clean Cu(111) surface versus an a-SiO2 surface with 4.1 OH groups per nm², initial uptake of MoCl5 with no inhibitor, precursor at 10 Pa
functional: transition-state theory on optB88-vdW//r2SCAN+rVV10 (no better than guessing on published processes)
remark: r2SCAN+rVV10 missed its lab check on sticking probabilities; first steps on ideal surfaces, not a film's selectivity; one patch of a glass that a learned potential made; the slab has a lower form; this approach missed its lab check on selectivity; uptake on Cu(111) may be too high; uptake on SiO2 may be too low
log10(R_Cu(111)/R_SiO2) for uptake at 250 °C: 0.0
log10(R_Cu(111)/R_SiO2) for uptake at 400 °C: 0.4
log10(R_Cu(111)/R_SiO2) for uptake at 550 °C: 0.3